SbAs3Te6 (P21/m), (10-2) surface; r2SCAN+D4; ionisation energy 4.80 eV
La1 Nb1 O6 Sr2(11-2) surface (#14); DFT (r2SCAN); ionisation energy 5.52 eV
Ca3 In1 N3(0001) surface (#176); DFT (r2SCAN); ionisation energy 4.10 eV
Ge2 H1 N3(110) surface (#36); DFT (r2SCAN); ionisation energy 6.51 eV
K3BrCl2 (Immm), (001) surface; r2SCAN+rVV10; ionisation energy 6.17 eV
CsCl-type CaO(221) surface; DFT (r2SCAN); ionisation energy 3.99 eV
O4 Pb2 Pt1(110) surface (#135); DFT (r2SCAN); ionisation energy 3.63 eV
Ca1 S1 Se1 Zn1(11-20) surface (#156); DFT (r2SCAN); ionisation energy 4.89 eV
Ba1 Mg2 Sb2(10-11) surface (#164); r2SCAN+rVV10; ionisation energy 3.93 eV
Cu2 Ge1 O3(100) surface (#36); DFT (r2SCAN); ionisation energy 4.90 eV
N2 O3 Ti3(110) surface (#63); DFT (r2SCAN); ionisation energy 6.29 eV
Ag2GeO3 (Cmc21), (110) surface; DFT (r2SCAN); ionisation energy 6.63 eV